Calculated properties

Crystal, Space group, System, Method, Remark, Result
B2 VRu, -, "Nb-for-vanadium substitution, 1 in 16", HSE06, -, density of states within about 0.4 eV of the Fermi level 0.726 states/eV per atom
YSiO, R-3m, -, r2SCAN, -, calculated band gap 0.79 eV
CsIrS2, P63/mmc, "neutral Cs vacancy, 32-atom cell", HSE06, -, calculated widest gap near the Fermi level 2.257 eV; calculated gap between filled and empty levels 0.000 eV
W2Mo, Cmmm, -, rev-vdW-DF2, -, density of states within about 0.4 eV of the Fermi level 0.529 states/eV per atom
Ag5Al (010), Cmmm, 18.1 Å film, r2SCAN+D4, -, work function 4.18 eV
Tl2SeCl2Br4, I4/m, -, MACE-MPA-0 (machine-learned potential), -, volume 33.3 Å³/atom
Na3HgF6, R3, "neutral Na vacancy (site 1 of 3), 30-atom cell, from the pure elements", r2SCAN, doubtful, formation energy 6.18 eV
Zr4Ru5Ga, P4/mmm, "neutral Zr-on-Ru antisite (site 1 of 3), 40-atom cell, from the pure elements", MACE-MPA-0 (machine-learned potential), -, formation energy 2.52 eV
VTa2NbC4, I-4m2, "neutral Nb monovacancy, 32-atom cell", v2-sregTM, -, density of states within about 0.4 eV of the Fermi level 0.361 states/eV per atom
HfNbS2Te2, Cm, -, PBEsol+DMFT, -, largest lasting moment of a d shell in the paramagnet 0.259 μB; largest instantaneous moment of a d shell 1.738 μB; mass enhancement of the quasiparticles 1.140
ordered Hf0.25Ti0.75Se2, P1, -, HSE06, -, calculated band gap 0.79 eV
TiMnO4 (100), I-4m2, 7.4 Å film, BLYP, -, magnetic moment 0.50 μB/atom
LaYMg4Cd2, P4/mmm, -, SevenNet-0 (machine-learned potential), -, volume 24.1 Å³/atom
BeO, Pm-3n, "neutral O interstitial, 48-atom cell, O-rich", MACE-MPA-0 (machine-learned potential), -, formation energy 1.47 eV
tetragonal rutile VO2, -, -, PBEsol, -, magnetic moment 0.33 μB/atom
ordered Mg0.5Hg0.5S, Cm, -, PBEsol+D3(BJ), doubtful: it includes the strain energy of another functional's geometry, formation energy -0.87 eV/atom
PdSbF6, Fm-3m, "neutral Pd monovacancy, 32-atom cell, from the pure elements", PBEsol, -, formation energy -1.19 eV
In6TeS2Se3, Cm, "neutral S monovacancy (site 2 of 2), 36-atom cell, from the pure elements", HSE06+D3(BJ), doubtful: it includes the strain energy of another functional's geometry, formation energy 3.13 eV
Pt3Ag4, R3, "neutral Pt-on-Ag antisite (site 1 of 2), 28-atom cell", HSE06, -, density of states within about 0.4 eV of the Fermi level 0.445 states/eV per atom
Fe2Co2Ge (0001), R-3m, 8.2 Å film, WC, -, calculated band gap 0.00 eV
Ti3WMo2B4, Amm2, "neutral Mo-on-Ti antisite (12-fold site), 30-atom cell, from the pure elements", OFR2, doubtful: it includes the strain energy of another functional's geometry, formation energy 0.56 eV
Nb2CSi (11-20), P63/mmc, 4.8 Å film, HSE06, -, calculated band gap 0.00 eV
ordered AlAs0.125Sb0.875, P3m1, "P-for-Sb substitution (site 2 of 7), 1 in 21", r2SCAN-L, doubtful: it includes the strain energy of another functional's geometry, substitution energy -0.65 eV
RhAl3S6 (11-20), R-3, 9.0 Å film, HSE06, -, calculated smallest direct gap 1.542 eV
Y2PTe, P63/mmc, -, PBEsol, -, density of states within about 0.2 eV of the Fermi level 0.428 states/eV per atom; shear modulus (Hill average) 52.05 GPa; Young's modulus (Hill average) 128.3 GPa; elastic constant C11 133.1 GPa; elastic constant C12 45.83 GPa; elastic constant C13 55.49 GPa
TaS2H, R3m, "Se-for-S substitution (site 1 of 2), 1 in 14", r2SCAN+D3(BJ), -, lattice constant a 3.330 Å; lattice constant c 18.95 Å; mean distance from the doped site to its 6 nearest neighbours 2.614 Å; change in volume per atom 0.991 %
ScInAl, P-6m2, -, PBEsol, -, density of states within about 0.4 eV of the Fermi level 0.446 states/eV per atom
V3C, Pmmn, "neutral C interstitial, 32-atom cell, C-rich", r2SCAN+D3(BJ)-ATM, doubtful: it includes the strain energy of another functional's geometry, formation energy -0.49 eV
Ga6PAs3Sb2, C2, "Si-for-Ga substitution (next to 2 As, 1 P and 1 Sb), 1 in 24", HSE06, doubtful, substitution energy 1.72 eV
BaCaSi (100), Pnma, 8.4 Å film, r2SCAN+rVV10, -, work function 3.62 eV
Bi2SbTe (10-10), R-3m, 6.6 Å film, HSE06, -, density of states within about 0.2 eV of the Fermi level 0.420 states/eV per atom
BaPdCuGa2 (110), P4/nmm, 10.9 Å film, v2-sregTM, -, density of states within about 0.2 eV of the Fermi level 0.553 states/eV per atom